Q: What does LDA give for the Se_S[0] defect in MoSSe (P6̄m2, hexagonal) (relative to the pure elements, supercell of 24 atoms) (remark: doubtful: it includes the strain energy of another functional's geometry)?
A: The formation energy E_f is 0.5 eV.

Q: What does LDA give for the v_P[0] defect (site 1 of 2) in Al₆P₅N (P31m, trigonal) (relative to the pure elements, supercell of 36 atoms) (remark: doubtful: it includes the strain energy of another functional's geometry)?
A: The formation energy E_f is 3.7 eV.

Q: What does optB88-vdW give for a NaCl-type TlBr(001) slab (t_film = 10.2 Å)?
A: The γ_surf is 0.2 J/m^2.

Q: What does PBEsol+D3(BJ) give for a (100)-oriented surface of rubidium gold sulfide (RbAuS) (Cmcm, orthorhombic) (t_film = 16.5 Å)?
A: The conduction band minimum below the vacuum level is 2.4 eV.